{"formula": "hexagonal SnAuSc", "sg": "P-62m", "xc": "DFT-r2SCAN", "formation energy [eV per atom]": -0.67}
{"formula": "orthorhombic TaZr3N2", "sg": "Cmcm", "xc": "HISS", "density of states within about 0.4 eV of the Fermi level [states/eV per atom]": 0.325}
{"formula": "RbK2TeH", "sg": "P4/mmm", "case": "Cs substituting for Rb, 12.5% Cs", "xc": "mBJ", "calculated widest gap near the Fermi level [eV]": 3.951, "calculated gap between filled and empty levels [eV]": 3.951}
{"formula": "rhombohedral Ni5Ba6O15", "sg": "R32", "xc": "BLYP", "calculated gap between filled and empty levels [eV]": 0.128}
{"formula": "MnFe6Al5", "sg": "Cmmm", "xc": "SevenNet-l3i5 (machine-learned potential)", "formation energy [eV per atom]": -0.32}
{"formula": "trigonal Al2Ga3Y", "sg": "P-3m1", "case": "(10-10)-oriented surface, 11.7-Å-thick slab", "xc": "r²SCAN+SOC", "remark": "doubtful: it includes the strain energy of another functional's geometry", "surface energy [J/m²]": 1.00}
{"formula": "tetragonal Pb2OF2", "sg": "P42/nmc", "case": "(1 0 0)-oriented surface, 16.3-Å-thick slab", "xc": "SCAN+rVV10", "electron affinity [eV]": 3.26}
{"formula": "monoclinic Ti2HfN3", "sg": "C2/m", "xc": "MACE-MPA-0 (machine-learned potential)", "formation energy [eV per atom]": -1.78}
{"formula": "rhombohedral Zn2ScSbO6", "sg": "R3", "case": "neutral missing Sc atom (V_Sc), 40-atom supercell", "xc": "DFT-r2SCAN", "mean outward shift of the defect site's first shell of neighbours [Å]": 0.112, "largest shift of a host atom [Å]": 0.485}
{"formula": "rhombohedral Al8ZnNi6", "sg": "R-3", "case": "Cu-on-Al substitution (Cu_Al) (11-fold site), sublattice concentration 1/16", "xc": "DFT-PBEsol", "substitution energy [eV]": 1.44}
{"formula": "MgZnSn2As4", "sg": "I-4", "case": "S substituting for As, 1 in 16", "xc": "DFT-HSE06", "remark": "doubtful: it includes the strain energy of another functional's geometry", "substitution energy [eV]": 0.20}
{"formula": "monoclinic SnAl2ZnN4", "sg": "Pm", "case": "Bi-on-Sn substitution (Bi_Sn), sublattice concentration 1/4", "xc": "DFT (LDA)", "remark": "doubtful: it includes the strain energy of another functional's geometry", "substitution energy [eV]": 3.26}
{"formula": "tetragonal In3Pt12Ti", "sg": "P4/mmm", "case": "neutral missing In atom (V_In) (site 2 of 2), 32-atom supercell", "xc": "OFR2", "density of states within about 0.4 eV of the Fermi level [states/eV per atom]": 0.701}
{"formula": "orthorhombic Sn2MgO3", "sg": "Pmm2", "case": "2D sheet, 1 ML", "xc": "HISS+SOC", "calculated band gap [eV]": 3.68}
{"formula": "orthorhombic GaMg", "sg": "Cmcm", "case": "In-on-Mg substitution (In_Mg), sublattice concentration 1/12", "xc": "DFT-PBEsol", "density of states within about 0.4 eV of the Fermi level [states/eV per atom]": 0.296}
{"formula": "rhombohedral NiCo2FeSe6", "sg": "R3", "xc": "DFT-PBEsol", "lattice constant a [Å]": 5.986, "lattice constant c [Å]": 15.54}
{"formula": "rhombohedral Sn12AuPd6", "sg": "R-3", "case": "neutral Au interstitial (Au_i), 38-atom supercell", "xc": "DFT-HSE06", "remark": "doubtful", "density of states within about 0.4 eV of the Fermi level [states/eV per atom]": 0.385}
{"formula": "orthorhombic VMgO3", "sg": "Cmcm", "case": "(0 1 0)-oriented surface, 15.2-Å-thick slab", "xc": "DFT-HSE06", "magnetic moment [μB per atom]": 0.20}
{"formula": "monoclinic Al2MgSe2S2", "sg": "C2", "xc": "DFT-PBEsol", "hole mass (harmonic mean over directions) [m_e]": 1.097, "shear modulus (Hill average) [GPa]": 19.18, "Young's modulus (Hill average) [GPa]": 49.85, "highest zone-centre vibration of the computed cell [cm⁻¹]": 458.8, "energy of mixing from MgAl2Se4 and MgAl2S4 in the I-42m structure [meV/atom]": 2.214, "Poisson's ratio (Hill average)": 0.299}
{"formula": "rhombohedral CoIrLa6", "sg": "R-3", "xc": "DFT-PBEsol", "density of states within about 0.2 eV of the Fermi level [states/eV per atom]": 1.071}
{"formula": "MgHgZn2TeSe3", "sg": "P1", "xc": "PET-MAD-S 1.6+D3(BJ) (machine-learned potential)", "shear modulus (Hill average) [GPa]": 20.65, "Young's modulus (Hill average) [GPa]": 54.70, "highest zone-centre vibration of the computed cell [cm⁻¹]": 289.2, "energy of mixing from MgHgZn2Te4 and MgHgZn2Se4 in the I-4 structure [meV/atom]": 9.746, "Poisson's ratio (Hill average)": 0.324, "longitudinal speed of sound in a polycrystal [km/s]": 3.730}
{"formula": "Mg6ZnHgSe6Te2", "sg": "Cm", "xc": "DFT-r2SCAN", "formation energy [eV per atom]": -1.15}
{"formula": "Mo5B2P", "sg": "Fmmm", "case": "Se substituting for P, 1 in 4", "xc": "DFT-r2SCAN", "density of states within about 0.4 eV of the Fermi level [states/eV per atom]": 0.624}
{"formula": "cubic CrSc2H6", "sg": "Fm-3m", "case": "neutral interstitial Li atom (Li_i), 36-atom supercell, elemental reference states", "xc": "DFT-PBEsol", "formation energy [eV]": 0.64}